{"compound": "initially bare amorphous HfO2, with O replaced by 2 Br at 0.8 per nm²", "system": "recoil ejection of Br from the surface, 6.696 eV Br recoil perpendicular to and away from the surface, site 0.40 Å below the outermost atom, 2 Br–Hf surface bonds, cell area 1.19 nm², 0 K, one run", "method": "r²SCAN molecular dynamics", "remark": "the fragment may still share charge with the slab where its flight was stopped; a learned potential made the glass", "net upward shift of the bromine atom 116.64 fs into the trajectory [Å]": 3.51, "net upward shift of the bromine atom 140.64 fs into the trajectory [Å]": 4.02}
{"compound": "HBr-dosed clean amorphous InGaZnO4, 1.7 HBr/nm²", "system": "recoil ejection of Br from the surface, Br coordinated to 1 Ga of the surface and sitting 0.52 Å below the top atom, one run after a 4.917 eV kick straight out along the normal, lateral cell area 1.16 nm², 0 K", "method": "r²SCAN molecular dynamics", "remark": "a learned potential made the glass", "net upward shift of the bromine atom 176.8 fs into the trajectory [Å]": 3.50}